Simulation summary

Calculations on SrZnPH (P4/nmm) with PBE yield a net magnetization of 0.0 μB/atom.
With PBE, we obtain for MgThO3 (Pnma) a net magnetization of 0.0 μB/atom.
Calculations on LuBiO2Cl2 (Amm2) with r2SCAN+rVV10 yield a net magnetization of 0.0 μB/atom.
With r2SCAN, we obtain for Cs3Er2Sb3 (Cmcm) (remark: 4f moments left out) a net magnetization of 0.0 μB/atom.
Calculations on CuMnO3 (Imm2) with r2SCAN yield a net magnetization of 0.4 μB/atom.
With PBE, we obtain for lithium orthomolybdate (I-42d) a net magnetization of 0.0 μB/atom.
Calculations on In4P2S3 (Imm2) with r2SCAN yield a net magnetization of 0.0 μB/atom.
With r2SCAN+U+rVV10, we obtain for iron(III) oxide bromide (Pmmn) a net magnetization of 0.0 μB/atom.
Calculations on SrPu2O6 (P3_112) with r2SCAN yield a net magnetization of 0.7 μB/atom.
With HSE06, we obtain for CaZn(CO3)2 (R-3) a net magnetization of 0.0 μB/atom.
Calculations on SrIrBe (P6_3/mmc) with r2SCAN yield a net magnetization of 0.0 μB/atom.
With HSEsol, we obtain for Ba2CuO2Br (R-3m) a net magnetization of 0.0 μB/atom.
Calculations on LiOCN (R3m) with HSE06 yield a net magnetization of 0.0 μB/atom.
With r2SCAN, we obtain for LaIr2SnGe (P4/nmm) a net magnetization of 0.0 μB/atom.
With PBE, we obtain for NaBaGdTe3 (Cmcm) a net magnetization of 0.0 μB/atom.
With r2SCAN, we obtain for DyAu2Si (Pnma) (remark: 4f moments left out) a net magnetization of 0.0 μB/atom.
With r2SCAN+rVV10, we obtain for BaMnO2 (P4/mmm) a net magnetization of 0.0 μB/atom.
Calculations on NaMnP (P4/nmm) with r2SCAN+rVV10 yield a net magnetization of 0.0 μB/atom.
Calculations on UMo4Ir15 (R-3m) with r2SCAN yield a net magnetization of 0.0 μB/atom.
With r2SCAN+rVV10, we obtain for ReMn6N2H7 (Fm-3m) a net magnetization of 0.0 μB/atom.
Calculations on RbSmCdTe3 (Cmcm) with PBE (remark: 4f moments left out) yield a net magnetization of 0.0 μB/atom.
Calculations on (H3O)Cl3·H2O (Pc) with r2SCAN yield a net magnetization of 0.0 μB/atom.
With r2SCAN, we obtain for K3WN3 (C2/m) a net magnetization of 0.0 μB/atom.
Calculations on Mn2OF2 (Pna2_1) with r2SCAN+U yield a net magnetization of 0.0 μB/atom.
With PBE, we obtain for IrSn (P2_1/m) a net magnetization of 0.0 μB/atom.
With r2SCAN, we obtain for PrAu4Bi (F-43m) (remark: 4f moments left out) a net magnetization of 0.0 μB/atom.
With r2SCAN+U, we obtain for SrV2O5 (Pmmn) a net magnetization of 0.0 μB/atom.
With HSEsol, we obtain for silver monoiodide (P3m1) a net magnetization of 0.0 μB/atom.
Calculations on TaNbSi (Fmmm) with r2SCAN yield a net magnetization of 0.0 μB/atom.
Calculations on ZnMn2Se4 (I-4) with r2SCAN yield a net magnetization of 1.1 μB/atom.
Calculations on ThFe4P12 (Im-3) with r2SCAN yield a net magnetization of 0.0 μB/atom.
With r2SCAN, we obtain for KNa3Mg4F12 (Im-3) a net magnetization of 0.0 μB/atom.